First-principles data

## SnPd₂Ba (Pmmn)
r²SCAN results
CIE L*: 78
CIELAB a*: 1
b*: 17
chroma C*: 17

## La13Mg3 (Amm2)
r²SCAN results
mean atoms-in-molecules (AIM) basin volume for La: 35.4 Å^3
mean atoms-in-molecules (AIM) basin volume for Mg: 32.4 Å^3

## PdTi₃N (I4/mcm)
r²SCAN results
ρλ along the worst axis: 29.6 ×10⁻¹⁶ Ω m²

## GaInBa₂S₅ (Cmc2₁)
r2SCAN+rVV10 results
effective mass of electrons along the crystallographic a axis: 0.22 m_e
electron effective mass along c: 1.3 m_e
electron effective mass me* along the b direction: 10 m_e

## UKRbBr₆ (P3̄1c)
r2SCAN+U results
mean Bader charge on rubidium atoms: 0.88 e
mean Bader charge on potassium atoms: 0.86 e
mean Bader charge on uranium atoms: 2.28 e
mean Bader charge on bromine atoms: -0.67 e

## RhLaGe₃ (I4mm)
r²SCAN results
La 5d partial density of states at the Fermi level per eV per La atom: 0.25
La 4f partial density of states at the Fermi level per eV per La atom: 0.099
Rh 4d partial density of states at the Fermi level per eV per Rh atom: 0.33
Ge 4s partial density of states at the Fermi level per eV per Ge atom: 0.044
Ge 4p partial density of states at the Fermi level per eV per Ge atom: 0.22

## LiH₆I (Immm)
r2SCAN+rVV10 shifted to the HSE06 gap results
long-wavelength limit of the optical refractive index n∞: 1.57
ε∞: 2.47
index of refraction at 589 nm: 1.60
long-wavelength refractive-index anisotropy: 0.149
birefringence at 589 nm: 0.160
Abbe's number: 29

## CaAl₂Si₃O₁₀·3H₂O (Cc)
r2SCAN shifted to the HSE06 gap results
n (λ = 589 nm, E at 14° to a): 1.50
refractive index at 33° from [001] at a wavelength of 589 nm: 1.52
b-axis refractive index at 589 nm: 1.52
experiment: refractive index 1.52 (scolecite, at 589 nm, mean index)